Simulation summary

Crystal; Symmetry; Theory; Mean Nb–neighbor distance (12 nearest neighbors) [angstrom]
monoclinic Al8Nb3; C2/m, no. 12; DFT-PBE; 2.852